## ZnInCl3 in Cc
r2SCAN+rVV10 results
b-axis hole mass m$_h$,b: 1.5 m₀
hole effective mass along the a axis: 1.7 m₀
m$_h$* (⊥ ab plane): 16 m₀

## La$_3$InTe$_6$ in Cmc2$_1$
r2SCAN+rVV10 results
G: 17.8 GPa
tensile modulus: 46.3 GPa
ν: 0.30
density ρ: 5.88 g cm⁻³
bulk modulus of elasticity: 39.1 GPa
universal elastic anisotropy index: 0.19

## Hf$_4$GaSi$_3$ in Pmm2
r²SCAN results
average volume of hafnium atoms by Bader partitioning: 15.0 Å³
average volume of gallium atoms by Bader partitioning: 18.7 Å³
average volume of silicon atoms by Bader partitioning: 19.8 Å³

## tetragonal Y5AuTe4 in I4/m
r2SCAN+rVV10 results
occupation n_4d per Y atom: 2.2
yttrium 4d band centre (filled states only, Fermi level at zero): -2.80 eV
occupation n_5d per Au atom: 9.5
gold 5d band centre (filled states only, Fermi level at zero): -5.08 eV
occupation n_5s per Te atom: 1.6
tellurium 5s band centre (filled states only, Fermi level at zero): -12.54 eV

## ScCuIn in Pmma
r²SCAN results
imaginary dielectric function ε$_2$ (interband only) at 3 eV: 13
imaginary dielectric function ε$_2$ (interband only) at 5 eV: 8.0

## La$_3$YAs$_4$ in Cmmm
r2SCAN+rVV10 results
G: 47.2 GPa
tensile modulus: 117 GPa
ν: 0.24
density ρ: 5.93 g cm⁻³
bulk modulus of elasticity: 74.1 GPa
universal elastic anisotropy index: 0.71

## ordered Hf$_{0.75}$Zr$_{0.25}$S$_2$ in R-3m
r2SCAN+rVV10 results
electron effective mass for density of states calculations: 1.2 m₀
conduction band effective density of states N$_c$ at 300 K: 3.3e+19 cm⁻³
energy difference between the first and second conduction bands: 0.00 eV
hole effective mass m$_h$*: 0.87 m₀
valence band DOS mass: 3.0 m₀
300 K effective density of valence-band states N$_V$: 1.3e+20 cm⁻³

## FeC$_6$N$_2$H$_4$Br$_2$ in Pmc2$_1$
r2SCAN+rVV10 results
NN C–H separation: 1.08 Å
NN C–N separation: 1.15 Å
NN C–C separation: 1.38 Å
NN Fe–N separation: 2.04 Å
NN Fe–Br separation: 2.61 Å

## Ni3PtN in Pm-3m
r²SCAN results
size of the spin moment per nickel atom with spin-orbit interaction included: 0.37 Bohr magnetons
size of the spin moment per platinum atom with spin-orbit interaction included: 0.25 Bohr magnetons
net μ$_{spin}$ (SOC): 1.36 μB per formula unit

## tetragonal Cs2AgCdF6 in I4/mmm
r²SCAN results
effective mass of holes in the a–b plane: 1.6 m₀
m$_h$* along c: 1.0 m₀

## NaLi$_2$MnBr$_6$ in P1
r2SCAN+U+rVV10 results
atomic volume: 24.8 A^3/atom

## C$_{14}$H$_{16}$N$_2$S in P-1
r2SCAN+rVV10 shifted to the HSE06 gap results
n(589 nm) at 60° from c: 1.71
n (λ = 589 nm, E at 22° to a): 1.77
n(589 nm) at 29° from the b axis: 1.92